Computed values

SrZnP₂ [I4̄m2, no. 119] | r2SCAN+rVV10 | theoretical density: 4.26 g/cm^3 | ΔE vs. competing phases: 150 meV atom⁻¹ | energy of cohesion: 3.42 eV per atom | electronic density of states at the Fermi level N(E_F): 0.09 per eV per atom
BaAcTe₂F₃ [P4mm, no. 99] | r2SCAN+rVV10 | theoretical density: 6.51 g/cm^3 | ΔE vs. competing phases: 222 meV atom⁻¹ | energy of cohesion: 5.00 eV per atom | electronic density of states at the Fermi level N(E_F): 0.13 per eV per atom
CuBe3 [P63/mmc] | PBE | theoretical density: 4.22 g/cm^3 | ΔE vs. competing phases: 57 meV atom⁻¹ | energy of cohesion: 3.73 eV per atom | electronic density of states at the Fermi level N(E_F): 0.22 per eV per atom
Li₅MgAlSn [R3m, no. 160] | r2SCAN | theoretical density: 2.36 g/cm^3 | ΔE vs. competing phases: 44 meV atom⁻¹ | energy of cohesion: 2.32 eV per atom | electronic density of states at the Fermi level N(E_F): 0.30 per eV per atom